Calculated properties

We ran DFT-r2SCAN on Ar at the Σ19 (116)[1-10] symmetric tilt grain boundary in bcc Mo (substituting on the most compressed Mo site, one solute atom per 0.61 nm²) (remark: this method missed its lab check) and found that its segregation energy ΔE_seg from a bulk Mo substitutional site (negative if bound) is -1.73 eV.
We ran DFT-r2SCAN on Sb at the Mo/TiN coincidence phase boundary, (110) plane of Mo against the Ti-terminated (111) plane of TiN (substitution at the most compressed Mo site, coverage one solute per 0.98 nm², 14 and 13 surface cells matched, relative rotation 0.8°, TiN strained 0.2% and -2.7%) (remark: not checked against measurements; an idealized interface, with no sites tried inside the TiN) and found that its segregation energy ΔE_seg from a bulk Mo substitutional site (negative if bound) is 0.04 eV.